Crystal & Space group & Case & Functional & Remark & Result \\
\hline
AlGa$_2$AsSe$_3$ & #8 & - & r²SCAN+rVV10 & - & shear elastic modulus 29 GPa; Young's modulus (Y) 72 GPa \\
In$_5$Y$_3$O$_{12}$ & #230 & - & r²SCAN & - & calculated electronic band gap 2.50 eV \\
Ga$_4$PdRu$_3$ & #47 & - & r²SCAN & - & formation energy -0.44 eV per atom \\
Al$_3$Ni$_4$Mn & #166 & - & r²SCAN & - & volumetric mass density 6.49 g cm⁻³; signed distance to the hull of all other phases (positive above) 10 meV per atom; cohesive energy 4.66 eV per atom; D(E$_F$) 0.55 per eV per atom \\
HgLi$_3$N & #221 & - & r²SCAN & - & volumetric mass density 5.91 g cm⁻³; signed distance to the hull of all other phases (positive above) 63 meV per atom; cohesive energy 2.34 eV per atom; D(E$_F$) 0.04 per eV per atom \\
AlIn$_2$N$_3$ & #36 & - & GW (G₀W₀@HSE06) & - & calculated electronic band gap 2.52 eV \\
Sb$_3$AsS$_6$ & #26 & - & HSE06 & - & calculated electronic band gap 1.44 eV \\
LiCaNi2As2 & P-3m1 & - & r²SCAN & - & formation energy -0.76 eV per atom \\
BiSnLa & #63 & - & r²SCAN & - & bulk modulus K 54 GPa \\
Ba3SrSn2O6 & P-3m1 & (0001) surface & r²SCAN & may be polar & surface energy per unit area 0.99 J/m^2 \\
ZnCu$_2$SiTe$_2$Se$_2$ & #1 & - & r²SCAN+rVV10 & - & volume per atom 23.4 Å3/atom \\
NiBi$_2$O$_6$ & #136 & - & r²SCAN+U & - & volumetric mass density 8.38 g cm⁻³; signed distance to the hull of all other phases (positive above) 13 meV per atom \\